Compound & System & Theory & d(Si–O) for the bond to the leaving group [Å] & Interatomic distance between Si and F in the new bond [Å] & ∠(new bond, bond to LG) [degrees] \\
\hline
first intermediate in the aqueous cleavage of the Si-O bond of Si(OSiH3)2(OH)-OH (a cluster model of SiO2) by HF with H3O⁺ & 3 further explicit waters, etchant at 1 mol/L, its parts already together, associative path; at this point: adduct & B3LYP-D4/C-PCM & 1.679 & 1.732 & 90 \\